crystal, symmetry, system, method, result
ordered GeSe0.5S0.5, -, sheet, GGA-PBE, ionization potential 4.29 eV
ordered Cs0.5K1.5VF6, P-4m2, -, PBE+U, magnetic moment 0.11 μB/atom